crystal & space group & case & functional & remark & result \\
\hline
quartz (silicon dioxide) & P3$_{2}$21 & substitutional Ge on the Si site adjacent to a vacancy on the Si sublattice, lowest-energy structure taken separately for each charge & HSE06 & depends on the cell's size; not checked against measurements & lowest principal elastic dipole moment at charge 0 (positive sign: defect expands the lattice) -21.4 eV; second-largest principal component of the elastic dipole tensor for charge state 0 (positive if the defect expands the lattice) 1.7 eV; highest principal component of the elastic dipole tensor, P$_{max}$ (charge state 0, positive for expansion of the host) 11.8 eV \\
4H-SiC & P63mc & Ga on Si's site next to S on C's site, in its lowest form at each charge & r2SCAN & not checked against measurements & lowest principal elastic dipole moment at charge 0 (positive sign: defect expands the lattice) 17.0 eV; second-largest principal component of the elastic dipole tensor for charge state 0 (positive if the defect expands the lattice) 20.6 eV; highest principal component of the elastic dipole tensor, P$_{max}$ (charge state 0, positive for expansion of the host) 22.2 eV \\
o-hafnium dioxide & Pca2$_{1}$ & substitutional Al on the Hf site adjacent to substitutional Ti on the Hf site, lowest-energy structure taken separately for each charge & HSE06 & not checked against measurements & lowest of the three principal elastic dipole components, charge -1, Fermi level pinned to the VBM (positive = lattice dilation) -15.6 eV; intermediate principal value of the elastic dipole tensor (positive = expansive) for charge state -1, Fermi level at the VBM -3.9 eV; largest principal value of the elastic dipole tensor in charge state -1 with the Fermi level at the VBM (positive for lattice expansion) 0.6 eV \\
beta-gallia & - & substitutional Zn on the Ga site adjacent to substitutional Zn on the Ga site, lowest-energy structure taken separately for each charge & HSE06 & the pair may not be bound; not checked against measurements & lowest of the three principal elastic dipole components, charge -2, Fermi level pinned to the VBM (positive = lattice dilation) 6.2 eV; intermediate principal value of the elastic dipole tensor (positive = expansive) for charge state -2, Fermi level at the VBM 7.0 eV; largest principal value of the elastic dipole tensor in charge state -2 with the Fermi level at the VBM (positive for lattice expansion) 9.0 eV \\
monoclinic ZrO2 & P21/c & C on O's site next to Ti on Zr's site, in its lowest form at each charge & r2SCAN & not checked against measurements & lowest of the three principal elastic dipole components, charge -2, Fermi level pinned to the VBM (positive = lattice dilation) -1.9 eV; intermediate principal value of the elastic dipole tensor (positive = expansive) for charge state -2, Fermi level at the VBM 1.8 eV; largest principal value of the elastic dipole tensor in charge state -2 with the Fermi level at the VBM (positive for lattice expansion) 8.8 eV \\
Si (silicon) & - & substitutional Se adjacent to substitutional Sn, lowest-energy structure taken separately for each charge & r2SCAN & - & lowest of the three principal elastic dipole components, charge +1, Fermi level pinned to the VBM (positive = lattice dilation) 7.6 eV; intermediate principal value of the elastic dipole tensor (positive = expansive) for charge state +1, Fermi level at the VBM 11.2 eV; largest principal value of the elastic dipole tensor in charge state +1 with the Fermi level at the VBM (positive for lattice expansion) 11.2 eV \\
sapphire (aluminium oxide) & - & substitutional Sc on the Al site, lowest-energy structure taken separately for each charge & r2SCAN & not checked against measurements & lowest principal elastic dipole moment at charge 0 (positive sign: defect expands the lattice) 10.4 eV; second-largest principal component of the elastic dipole tensor for charge state 0 (positive if the defect expands the lattice) 13.5 eV; highest principal component of the elastic dipole tensor, P$_{max}$ (charge state 0, positive for expansion of the host) 13.5 eV \\